transition-state theory on rev-vdW-DF2//r2SCAN+rVV10 run on bare TiN(100) slab, reaction Ru(EtCp)(dmpd) → Ru(dmpd)* + EtCp* (Ru(EtCp)(dmpd) = (2,4-dimethylpentadienyl)(ethylcyclopentadienyl)ruthenium) at a full inhibitor layer of aniline (bound by aniline → C6H6N* + ½ H2; 4.5 per nm²), 1.78 nm² supercell, gas pressure 10 Pa (remark: not checked against measurements; a structure isn't fully relaxed; a surface atom is drawn up, over an unknown barrier; from a constrained structure, not a true saddle; its electronic state is in doubt; with estimated vibrations) finished: activation energy for reaction out of the adsorbed state from the Arrhenius equation at 250 °C = 5.65 eV, decadic logarithm of the rate coefficient in s⁻¹ for reaction out of the adsorbed state at 250 °C = -40.5, log10 of the reactive uptake coefficient at 250 °C = -55.9
HSE06 on r2SCAN geometries run on amorphous InGaZnO4, O atom (neighbours Zn at 1.96 Å (which has 3 O), In at 2.02 Å (5 O), In at 2.18 Å (6 O); 3.08 Å from the defect) at an O vacancy holding one H (charge +1; as H on metal; the missing O was bonded to 1 In and 3 Zn; nearest metals Zn at 1.9 Å, Zn at 2.0 Å, In at 2.0 Å, Zn at 2.8 Å and Zn at 3.3 Å) (remark: such values missed their lab check; a learned potential made the glass; includes a lasting rearrangement of the glass) finished: oxygen-17 quadrupolar coupling C_Q = 3.58 MHz, asymmetry parameter of the nuclear quadrupole interaction = 0.82
RPBE on rescaled r2SCAN geometries run on Rh (rhodium metal) in Fm-3m, #225, freestanding (100) thin film (t = 1.14 nm), 6 atomic planes, ordered array of 6.9 F adatoms per nm² on the upper surface (remark: not checked against measurements) finished: adsorption energy per F atom relative to ½ F2 (negative = bound, no ZPE) = -2.53 eV
r2SCAN + Landauer transport run on B at the Σ9 (221)[1-10] symmetric tilt boundary in body-centred cubic Mo, interstitial segregant, 1.12 atoms/nm² of boundary (remark: this method missed its lab check on pure metals' clean boundaries; may not be converged) finished: solute-induced increase in specific grain boundary resistance = 0.058 fΩ m², RA = 0.952 fΩ m², ⟨R⟩, average electron reflection probability = 53.2 %, specific Landauer conductance (per unit area) = 0.5595 ×10¹⁵ S/m²
LAK on r2SCAN geometries run on amorphous In-Ga-Zn oxide (In:Ga:Zn = 1:2:1), O atom (bonded to 1 Ga and 3 Zn; 3.46 Å from the defect) at an O vacancy (charge 0; the missing O was bonded to 1 In, 2 Ga and 1 Zn; nearest metals In at 1.4 Å, Ga at 1.8 Å, Zn at 2.5 Å, Ga at 2.5 Å and Ga at 3.5 Å) (remark: such values missed their lab check; a learned potential made the glass) finished: oxygen-17 quadrupolar coupling C_Q = -2.15 MHz
LAK on r2SCAN geometries run on amorphous mixed oxide of indium, gallium and zinc in the atomic proportions 3:1:2, O atom (bonded to 2 In, 1 Ga and 1 Zn at 1.97 to 2.25 Å), defect-free quenched configuration #5 (remark: such values missed their lab check; a learned potential made the glass) finished: oxygen-17 quadrupolar coupling C_Q = 2.08 MHz
r²SCAN run on wurtzite ZnO with Ga on 8.33% of the cation sites and compensating vacancies on 4.17% of the cation sites, stress-free, one quasi-random Zn42Ga4O48 cell (remark: not checked against measurements) finished: clamped static relative permittivity perpendicular to the c axis = 8.76, ε33^S (static) = 10.05
r²SCAN run on amorphous mixed oxide of indium, gallium and zinc in the atomic proportions 4:2:3, Zn atom (bonded to 4 O; 3.57 Å from the defect) at interstitial H (charge -1; as H on metal; nearest metals In at 1.7 Å, In at 2.4 Å, In at 3.1 Å, Zn at 3.3 Å and Zn at 3.6 Å) (remark: not checked against measurements; a learned potential made the glass; usually not the lowest form at this charge; without the cell's charged background, about 0.2 eV higher per unit of positive charge; with the core hole its sign may differ) finished: Zn 1s binding energy shift without final-state effects, relative to the Zn average in the defect-free film = -0.35 eV, ΔEB(Zn 1s, initial state) with respect to the same site in the defect-free cell = -0.22 eV
RPBE run on single Ru adatom on Ru(0001) at an C coverage of 0.25 ML (remark: not checked against measurements; the adatom is metastable, as it's lower once it enters or rearranges the surface; it may sink or react before it hops; the added element's arrangement is assumed) finished: activation energy for adatom hopping along the easiest direction = 1.062 eV
harmonic transition-state theory on optB88-vdW//rev-vdW-DF2 run on the reaction CH3CCHC(CH2)O* → CH3CCHCCH2* + O* on Sc/Si-terminated ScSi(010) (axes c < a < b) (remark: the same calculation in rev-vdW-DF2 missed its lab check on barriers; the program warned about an electronic state) finished: log10 of the reverse rate coefficient in s⁻¹ per surface site at 300 °C, for unit coverages of the reacting species = 0.3
r2SCAN on r2SCAN+rVV10 geometries run on α-cristobalite SiO2(101) with a surface NH2 density of 4.9 nm⁻², N atom (in C9H24HfN3; bonded to 2 C and Hf; one of 2 alike) of the adsorbed product of the step N-H* + Hf(NEtMe)4 → N-Hf(NEtMe)3* + HNEtMe, coverage = 0.61/nm2 (remark: one of several forms of this termination; the surface is metastable, as it has a lower form; the product may have lower forms) finished: net Bader charge of the nitrogen atom in the ground state = -1.28 e, net Bader charge of the core-ionized nitrogen atom, core-hole charge included = -1.20 e, Bader electrons gained by the adsorbate upon core-hole creation (overestimates the charge transfer) = 0.12, range (max − min) of N 1s shifts over like atoms in the initial-state approximation = 0.06 eV
r²SCAN run on hexagonal lanthana, point defect v_La, total magnetic moment 1 μB for q = -2 and 0 μB for q = -3 (remark: one charge is never the lowest (negative U); such energies were too low in their lab check) finished: vertical transition energy for radiative electron capture, initial charge state -2 = 2.65 eV
transition-state theory on rev-vdW-DF2//r2SCAN+rVV10 run on dimer-reconstructed Si(100)-(2×1) surface with each dimer atom capped by one Br, etch step Br2(g) → Br (near the surface, with no covalent bond to it) + Br (on its neighbour Si), with none of the surface's bonds parted, where Br isn't free, but shares its unpaired electron with Br, 2.9 Å away (the first reaction of Br2 near the Si-Si back bond of (*Si)2(*SiBr)SiBr), in-plane supercell area: 1.18 nm2 (remark: r2SCAN+rVV10 missed its lab check on barriers; a higher saddle may lie on the way; a lower path may exist; a spin crossing wasn't calculated; a structure isn't fully relaxed; another bond may react more easily; the saddle may be that of another motion) finished: common logarithm of the reaction frequency per free site in s⁻¹ at 25 °C, gas supplied at 1 Torr = -18.5, common logarithm of the reaction frequency per free site in s⁻¹ at 250 °C, gas supplied at 1 Torr = -9.4, common logarithm of the reaction frequency per free site in s⁻¹ at 600 °C, gas supplied at 1 Torr = -4.3, log10(k/s⁻¹) from the adsorbed state at 25 °C = -11.6, log10(k/s⁻¹) from the adsorbed state at 250 °C = -1.1
CCSD(T)//ωB97X-D3(BJ) run on gaseous AlMe2(AsH3), name: (arsine)dimethylaluminium (remark: not checked against measurements) finished: IE_v = 6.10 eV, adiabatic ionization potential = 5.28 eV, vertical first electron affinity = 0.43 eV, adiabatic electron affinity = 0.81 eV, vertical detachment energy of the anion = 1.07 eV
r2SCAN+rVV10 run on one Cr atom on free-standing monolayer h-BN with a 21.8° tilt boundary of pentagons and heptagons, with N-N bonds, at the transition state for passing through finished: z − z_mid, with z_mid the mid-plane of the sheet = 2.10 angstrom, Cr Bader charge = 0.47 e, site-projected moment of Cr (Hirshfeld scheme) = 5.03 Bohr magnetons, net magnetic moment (spin) = 6 Bohr magnetons, nearest-neighbor Cr–N distance = 2.03 angstrom, ΔE_def(sheet) = 1.68 eV
LAK on r2SCAN geometries run on amorphous mixed oxide of indium, gallium and zinc in the atomic proportions 5:1:6, Zn atom (bonded to 4 O; 3.07 Å from the defect) at an O vacancy holding one H (charge -1; as H on metal; the missing O was bonded to 2 In and 2 Zn; nearest metals Zn at 1.9 Å, In at 2.1 Å, In at 2.1 Å, Zn at 2.5 Å and In at 3.2 Å) (remark: such values missed their lab check; a learned potential made the glass; it may ionize in a larger cell; metals trap two of the electrons, and in HSE06 such forms are almost never as stable as charge +1) finished: zinc-67 quadrupolar coupling C_Q = 9.7 MHz